DFT results

1. lithium thiogallate (I-42d), lattice fixed to that of LiInS2: hybrid DFT (HSE06) calculated direct gap Eg,dir 3.585 eV [experimental value: unstrained LiGaS2 (Pna21): band gap 4.15 eV]